Calculated properties

r2SCAN+rVV10 on rescaled rev-vdW-DF2 geometries run on single Ag_Si defect 5.1 Å beneath the Si-terminated PtSi(011) surface, axes b < a < c (remark: the same calculation in rev-vdW-DF2 missed its lab check on pure metals) finished: substitution energy (Ag taken from solid Ag, Si returned to solid Si) = 1.20 eV